Within RPBE, interstitial H at the coincidence interface of Si-terminated CoSi2(111) with β-Si3N4(0001) (0.49 nm² of interface per solute atom, surface cell ratio 4:1, relative rotation 0°, residual Si3N4 strain -1.2% / -1.2%) (remark: the same calculation in r2SCAN missed its lab check; an idealized interface, with no sites tried inside the Si3N4; the fracture surfaces are metastable) is found to have a Rice-Wang change in the work of separation per solute atom (negative if embrittling) (solute on the CoSi2 fracture surface) of 0.01 eV.
Within RPBE, B at the Rh(111)/TiN(111) coincidence interface with N-terminated TiN (1.00 nm² of interface per solute atom, surface cell ratio 16:13, relative rotation 13.9°, residual TiN strain -0.4% / -0.4%) (remark: the same calculation in r2SCAN missed its lab check; an idealized interface, with no sites tried inside the TiN) is found to have a Rice-Wang change in the work of separation per solute atom (negative if embrittling) (solute on the TiN fracture surface) of -1.19 eV.
Within r²SCAN, interstitial C at the coincidence interface of Al3Sc(111) with Si-terminated 3C-SiC(111) (1.16 nm² of interface per solute atom, surface cell ratio 4:13, relative rotation 13.9°, residual SiC strain 4.1% / 4.1%) (remark: this method missed its lab check; an idealized interface, with no sites tried inside the SiC; the conductor would break within itself first; includes a transfer of charge that parted faces wouldn't have) is found to have a Rice-Wang change in the work of separation per solute atom (negative if embrittling) (solute on the SiC fracture surface) of 1.03 eV and a change in the work of separation per area (solute on the SiC fracture surface) of 0.14 J/m².
interstitial F at the Σ7 (321)[-111] symmetric tilt grain boundary in CsCl-type RuAl (one solute atom per 1.00 nm²) was studied in PBEsol (remark: not checked against measurements), where its Rice-Wang change in the work of separation per solute atom (negative if embrittling) (solute left where the cleavage finds it) equals -2.39 eV.
cobalt at the (11-21)[1-100] symmetric tilt grain boundary in hcp ruthenium (0.84 nm² per solute atom) was studied in RPBE (remark: only its sign in r2SCAN was checked against measurements), where its Rice-Wang change in the work of separation per solute atom (negative if embrittling) (solute at its most stable site on either fracture surface) equals -0.33 eV.
palladium at the coincidence interface of copper (111) with silicon-terminated 3C-SiC(111) (0.72 nm² of interface per solute atom, surface cell ratio 13:9, relative rotation 13.9°, residual SiC strain -1.4% / -1.4%) was studied in r²SCAN (remark: this method missed its lab check; an idealized interface, with no sites tried inside the SiC; the conductor would break within itself first), where its Rice-Wang change in the work of separation per solute atom (negative if embrittling) (solute on the Cu fracture surface) equals 0.08 eV and its change in the work of separation per area (solute on the Cu fracture surface) equals 0.02 J/m².
P at the Σ17 (410)[001] symmetric tilt grain boundary in fcc Cu (one solute atom per 0.79 nm²) was studied in PBEsol (remark: only its sign in r2SCAN was checked against measurements), where its Rice-Wang change in the work of separation per solute atom (negative if embrittling) (solute at its most stable site on either fracture surface) equals -0.72 eV.
Within RPBE, Mn at the coincidence interface of Rh(111) with O-terminated α-quartz SiO2(0001) (one solute atom per 0.81 nm², matched at 13:4 surface cells, rotated by 13.9°, SiO2 strained by -1.5% and -1.5%) (remark: the same calculation in r2SCAN missed its lab check; an idealized interface, with no sites tried inside the SiO2; the fracture surfaces are metastable; the bare oxygen-rich face may have a lower form) is found to have a Rice-Wang change in the work of separation per solute atom (negative if embrittling) (solute on the Rh fracture surface) of 0.40 eV.
S on the Mo site at the (114)[1-10] symmetric tilt grain boundary in C11b MoSi2 (0.81 nm² per solute atom) was studied in r²SCAN (remark: not checked against measurements; the host has moments that may be an artifact; the fracture surfaces are metastable), where its Rice-Wang change in the work of separation per solute atom (negative if embrittling) (solute at its most stable site on either fracture surface) equals -4.50 eV, its change in the work of separation per area (solute at its most stable site on either fracture surface) equals -0.89 J/m² and its free-surface segregation energy from a substitutional site in bulk MoSi2 (negative if bound) (solute at its most stable site on either fracture surface) equals -6.86 eV.
interfacial N in the Mo(110)/Ta-TaN(0001) coincidence interface (Ta-terminated TaN, WC structure type) (1.05 nm² of interface per solute atom, surface cell ratio 15:14, relative rotation 0.4°, residual TaN strain 1.4% / -0.7%) was studied in RPBE (remark: the same calculation in r2SCAN missed its lab check; an idealized interface, with no sites tried inside the TaN), where its Rice-Wang change in the work of separation per solute atom (negative if embrittling) (solute on the TaN fracture surface) equals -1.22 eV.
S substituting for Si at the coincidence interface of C54 TiSi2(001) with Ta-terminated WC-type TaN(0001) (interfacial area of 1.38 nm² per solute, 7:19 surface-cell matching, rotated 4.2°, strains of -1.2% and -1.8% applied to TaN, a the shortest and c the longest lattice axis) was studied in PBEsol (remark: the same calculation in r2SCAN missed its lab check; an idealized interface, with no sites tried inside the TaN; the conductor would break within itself first), where its Rice-Wang change in the work of separation per solute atom (negative if embrittling) (solute on the TiSi2 fracture surface) equals 0.04 eV.
interstitial N at the coincidence interface of B20 CoSi(001) with bcc Ta(110) (1.15 nm² of interface per solute atom, supercell with 6:15 surface cells, rotation angle 1°, in-plane strains in Ta of 2.7% and -3.2%) was studied in r²SCAN (remark: this method missed its lab check; an idealized interface, with no sites tried inside the Ta; the host has moments that may be an artifact; the interface was relaxed in a higher electronic state; the conductor would break within itself first), where its Rice-Wang change in the work of separation per solute atom (negative if embrittling) (solute on the CoSi fracture surface) equals 2.06 eV and its change in the work of separation per area (solute on the CoSi fracture surface) equals 0.29 J/m².